Crystal & Space group & Method & Result \\
\hline
LaNiGa & Pnma & r2SCAN & ε$_{2}$^inter(3 eV) 13; ε$_{2}$^inter(5 eV) 7.3 \\
SrIrSn & C2/m & r2SCAN & ε$_{2}$^inter(0.5 eV) 27; ε$_{2}$^inter(0.75 eV) 25; ε$_{2}$^inter(1 eV) 26; ε$_{2}$^inter(1.25 eV) 18; ε$_{2}$^inter(1.5 eV) 17; ε$_{2}$^inter(2 eV) 17 \\
InSnTe$_{3}$ & C2/m & r2SCAN+rVV10 & ε$_{2}$^inter(3 eV) 16; ε$_{2}$^inter(5 eV) 5.9 \\
Al$_{2}$AuPd$_{6}$ & Fmmm & r2SCAN & ε$_{2}$^inter(0.5 eV) 43; ε$_{2}$^inter(0.75 eV) 31; ε$_{2}$^inter(1 eV) 27; ε$_{2}$^inter(1.25 eV) 22; ε$_{2}$^inter(1.5 eV) 19; ε$_{2}$^inter(2 eV) 14 \\
Ba2MgAg4In3 & P-4m2 & r2SCAN & ε$_{2}$^inter(0.5 eV) 60; ε$_{2}$^inter(0.75 eV) 42; ε$_{2}$^inter(1 eV) 35; ε$_{2}$^inter(1.25 eV) 26; ε$_{2}$^inter(1.5 eV) 21; ε$_{2}$^inter(2 eV) 13 \\
antiperovskite Fe$_{3}$NNi & - & r2SCAN & ε$_{2}$^inter(0.5 eV) 53; ε$_{2}$^inter(0.75 eV) 33; ε$_{2}$^inter(1 eV) 27; ε$_{2}$^inter(1.25 eV) 20; ε$_{2}$^inter(1.5 eV) 20; ε$_{2}$^inter(2 eV) 15 \\
CaLaPt4In2 & P-6m2 & r2SCAN & ε$_{2}$^inter(0.5 eV) 80; ε$_{2}$^inter(0.75 eV) 53; ε$_{2}$^inter(1 eV) 38; ε$_{2}$^inter(1.25 eV) 27; ε$_{2}$^inter(1.5 eV) 18; ε$_{2}$^inter(2 eV) 11 \\
Ni3Cu2Ga8 & Cmmm & r2SCAN & ε$_{2}$^inter(3 eV) 16; ε$_{2}$^inter(5 eV) 8.1 \\
ZrTe2 & P63mc & r2SCAN+rVV10 & ε$_{2}$^inter(0.5 eV) 0.07; ε$_{2}$^inter(0.75 eV) 3.9; ε$_{2}$^inter(1 eV) 13; ε$_{2}$^inter(1.25 eV) 26; ε$_{2}$^inter(1.5 eV) 26; ε$_{2}$^inter(2 eV) 7.0 \\
MgRuZn2 & P4/mmm & r2SCAN & ε$_{2}$^inter(3 eV) 13; ε$_{2}$^inter(5 eV) 10 \\
Ba$_{2}$IrO$_{4}$ & I4/mmm & r2SCAN & ε$_{2}$^inter(0.5 eV) 0.11; ε$_{2}$^inter(0.75 eV) 0.01; ε$_{2}$^inter(1 eV) 0.00; ε$_{2}$^inter(1.25 eV) 0.04; ε$_{2}$^inter(1.5 eV) 0.13; ε$_{2}$^inter(2 eV) 0.46 \\
Pd$_{9}$Sb$_{2}$Zn & P4/mmm & r2SCAN & ε$_{2}$^inter(3 eV) 13; ε$_{2}$^inter(5 eV) 6.0 \\
BaRh$_{4}$Sn$_{2}$Sr & P$\bar{6}$m2 & r2SCAN & ε$_{2}$^inter(3 eV) 10; ε$_{2}$^inter(5 eV) 3.0 \\
Fe$_{3}$Ni & I4/mmm & r2SCAN & ε$_{2}$^inter(3 eV) 13; ε$_{2}$^inter(5 eV) 6.0 \\
SnTe$_{4}$Y$_{5}$ & I4/m & r2SCAN+rVV10 & ε$_{2}$^inter(0.5 eV) 11; ε$_{2}$^inter(0.75 eV) 3.3; ε$_{2}$^inter(1 eV) 1.8; ε$_{2}$^inter(1.25 eV) 1.6; ε$_{2}$^inter(1.5 eV) 2.6; ε$_{2}$^inter(2 eV) 7.3 \\
BaZn$_{2}$ & C2/c & r2SCAN & ε$_{2}$^inter(3 eV) 11; ε$_{2}$^inter(5 eV) 3.8 \\
Co$_{2}$Ga & I4/mmm & r2SCAN & ε$_{2}$^inter(0.5 eV) 36; ε$_{2}$^inter(0.75 eV) 21; ε$_{2}$^inter(1 eV) 17; ε$_{2}$^inter(1.25 eV) 17; ε$_{2}$^inter(1.5 eV) 12; ε$_{2}$^inter(2 eV) 13 \\
Al$_{5}$InLa$_{2}$ & Amm2 & r2SCAN & ε$_{2}$^inter(0.5 eV) 36; ε$_{2}$^inter(0.75 eV) 34; ε$_{2}$^inter(1 eV) 42; ε$_{2}$^inter(1.25 eV) 38; ε$_{2}$^inter(1.5 eV) 38; ε$_{2}$^inter(2 eV) 28 \\
CoGa$_{8}$Sm$_{2}$ & P4/mmm & r2SCAN & ε$_{2}$^inter(0.5 eV) 40; ε$_{2}$^inter(0.75 eV) 34; ε$_{2}$^inter(1 eV) 40; ε$_{2}$^inter(1.25 eV) 35; ε$_{2}$^inter(1.5 eV) 36; ε$_{2}$^inter(2 eV) 29 \\
Au$_{4}$In$_{2}$Sn & R$\bar{3}$m & r2SCAN & ε$_{2}$^inter(3 eV) 5.8; ε$_{2}$^inter(5 eV) 3.7 \\
CuRb$_{2}$Te$_{2}$ & C2/m & r2SCAN+rVV10 & ε$_{2}$^inter(0.5 eV) 10; ε$_{2}$^inter(0.75 eV) 13; ε$_{2}$^inter(1 eV) 7.5; ε$_{2}$^inter(1.25 eV) 6.1; ε$_{2}$^inter(1.5 eV) 0.97; ε$_{2}$^inter(2 eV) 0.20 \\
Rh$_{2}$V$_{3}$ & I4/mmm & r2SCAN & ε$_{2}$^inter(0.5 eV) 141; ε$_{2}$^inter(0.75 eV) 76; ε$_{2}$^inter(1 eV) 50; ε$_{2}$^inter(1.25 eV) 33; ε$_{2}$^inter(1.5 eV) 34; ε$_{2}$^inter(2 eV) 36 \\
MgAu3Al & Pmmm & r2SCAN & ε$_{2}$^inter(3 eV) 5.5; ε$_{2}$^inter(5 eV) 3.9 \\
MgPd$_{6}$Sn & P4/mmm & r2SCAN & ε$_{2}$^inter(3 eV) 12; ε$_{2}$^inter(5 eV) 5.5 \\